Y (single atom) / free-standing pristine 1L 1T-SnS2, at the lowest-energy site
functional: r²SCAN+rVV10
remark: the spin state depends on the k-mesh
Hirshfeld atomic spin moment, Y: 0.03 μB
total magnetisation: 1 μB